DFT results

Formula & Symmetry & Case & Theory & Remark & Result & experiment \\
\hline
K3BBi2 & C2/c & - & PET-MAD-S 1.6 (machine-learned potential) & - & lowest optical-branch frequency at the BZ center (negative for an imaginary mode) 33.18 cm⁻¹ & - \\
NpS$_2$ & P4/nmm & - & DFT (PBEsol) & - & lowest optical-branch frequency at the BZ center (negative for an imaginary mode) 70.13 cm⁻¹ & - \\
hexagonal lanthanum oxide & - & - & DFT (PBEsol) & - & lowest optical-branch frequency at the BZ center (negative for an imaginary mode) 103.9 cm⁻¹; mean electronic dielectric constant ε$_∞$ 4.873; directionally averaged long-wavelength refractive index 2.207; optical birefringence (extraordinary minus ordinary) -0.016 & electronic permittivity 4 (refractive index squared), refractive index 2 \\
Au7Co & Fm-3m & - & DFT (PBEsol) & not the ground state & lowest optical-branch frequency at the BZ center (negative for an imaginary mode) 39.23 cm⁻¹ & - \\
SrLaRu$_2$Pb$_2$ & P4mm & - & DFT (PBEsol) & - & lowest optical-branch frequency at the BZ center (negative for an imaginary mode) 58.39 cm⁻¹ & - \\
ZrC$_{12}$ & Fm-3m & keeping the ZrB$_{12}$ lattice & SevenNet-0 (machine-learned potential) & - & lowest optical-branch frequency at the BZ center (negative for an imaginary mode) -620.7 cm⁻¹ & - \\
Zr$_2$Co$_3$NiSi$_4$ & P-4m2 & - & DFT (PBEsol) & - & lowest optical-branch frequency at the BZ center (negative for an imaginary mode) 121.9 cm⁻¹ & - \\
La5TiSe4 & I4/m & - & PET-OMat-S (machine-learned potential) & - & lowest optical-branch frequency at the BZ center (negative for an imaginary mode) 44.15 cm⁻¹ & - \\